First-principles data

The reaction Ge2H6(g) → GeH3* + GeH3* (dissociative adsorption) at the two atoms of one dimer (bare Ge and bare Ge) on Si<sub>0.5</sub>Ge<sub>0.5</sub>(001) 2×1 surface with spectator H adatoms away from the reaction site, its in-plane lattice fixed to that of Si (−2.0% strain) (surface cell area 2.36 nm²) was studied in rev-vdW-DF2//r2SCAN+rVV10 (remark: r2SCAN+rVV10 missed its lab check on barriers; one random arrangement of the alloy; other bonds change too; the product isn't quite the equation's), where its activation energy for the back reaction equals 1.12 eV.